Calculated properties

formula	symmetry	case	functional	remark	result
gas-phase dissociation SiMe3(CH2tBu) → SiMe2(CH2tBu) + CH3	-	-	CCSD(T)//ωB97X-D3(BJ)	not checked against measurements	BDE at 0 K 3.88 eV
the reaction SiH3CH3* → CH3* + SiH3* on Ni/Si-terminated NiSi(010) (axes b < a < c)	-	-	harmonic transition-state theory on RPBE//rev-vdW-DF2	a pose with a barely broken bond is lower	300 °C reverse rate constant per site at unit coverages, log10(k/s⁻¹) -0.2
Ni(CH2CHCH2)2 adsorbed on Ni-terminated δ-Ni2Si(100) (axes b < a < c) precovered with 2.9 CH2CHCH2 per nm²	-	1.05 nm² cell	optB88-vdW//rev-vdW-DF2	the same calculation in rev-vdW-DF2 missed its lab check on clean surfaces	chemisorption or physisorption energy (negative if bound) -0.92 eV; E_ads − E_ads(clean surface), positive if weaker 2.01 eV
alpha-quartz SiO2	-	tin–phosphorus defect pair (Sn_Si–P_Si), total magnetization (μB): 0 for q = +1, 1 for q = 0	DFT (r2SCAN)	one vibration describes it poorly; such values missed their lab check	electron–phonon coupling strength (Huang–Rhys factor) in charge state +1, from the geometry of charge state 0 90; ħω_eff, charge state q = +1, along the +1/0 configuration coordinate 19 meV; electron–phonon coupling strength (Huang–Rhys factor) in charge state 0, from the geometry of charge state +1 57; ħω_eff, charge state q = 0, along the +1/0 configuration coordinate 24 meV; free-to-bound emission linewidth at 0 K (hole capture in charge state 0) 0.61 eV
W(C2H4)Cl5* → WCl5* + C2H4* on W(110)	-	-	rev-vdW-DF2	this method missed its lab check; the path may rise further; only an estimate, as no saddle converged	activation energy from the adsorbed reactant 0.02 eV
Hf-site Ge near the a-HfO2/a-SiO2 interface	-	0.1 Å into the amorphous HfO2 from interface 2, at a site bonded to 7 O, Fermi level at the VBM of amorphous HfO2, against Ge and hcp Hf	DFT (r2SCAN)	one site in one model; includes a wider rearrangement of the stack; not checked against measurements	formation energy of the +2 charge state 6.53 eV
H-terminated Si(111) with 5.2 H per nm² replaced by F	-	one impact of a neutral 50 eV Ar atom, incident along the surface normal, on a trajectory passing 1.28 Å from the F atom 1.6 Å above the top and 1.25 Å from the Si atom 0.1 Å below the top, substrate at 0 K	PBEsol on r²SCAN geometries	not checked against measurements; a longer run might end differently; one trajectory, not a mean	ΔE_final of the relaxed Ar-holding slab and everything that left it, at rest, relative to the untouched slab plus free Ar 10.10 eV
4H-SiC(11-20) slab with the remaining surface sites capped by H atoms	-	reaction CH3* + H* → CH2* + H2(g) (elimination from an adsorbed fragment; the group's H leaves with the other site's H) at two bonded surface atoms (Si-CH3 and C-H), simulation box cross-sectional area: 1.07 nm2	RPBE//r²SCAN+rVV10	not checked against measurements	Ea 4.40 eV
Re	P63/mmc, #194	free-standing 1.12 nm thick (0001) film, 5-layer slab	PBEsol on rescaled r²SCAN geometries	this method missed its lab check on elements' work functions	electron work function 5.09 eV
As vacancy near the pseudomorphic Al0.25Ga0.75As/GaAs(001) interface	-	3.5 Å into the GaAs from interface 1, site bonded to 4 Ga	hybrid DFT (HSE06)	one site in one model	net spin moment of the cell at charge +3 0.00 μ_B; d(Ga–Ga), shortest across the vacancy in the +3 charge state 4.85 Å
MoF6 adsorbed on Mo(110) precovered with 5.3 CO per nm²	-	1.12 nm² cell	rev-vdW-DF2	this method missed its lab check on clean surfaces; the layer rearranges into a higher form than its reference, and a lower one may exist; an adsorbed state may be short-lived	chemisorption or physisorption energy (negative if bound) -2.23 eV; E_ads − E_ads(clean surface), positive if weaker 0.36 eV
W2N	I41/amd	free-standing 0.64 nm thick (100) film, 3 atomic layers	PBEsol on rescaled r²SCAN geometries	this method missed its lab check on elements' work functions	electron work function 4.17 eV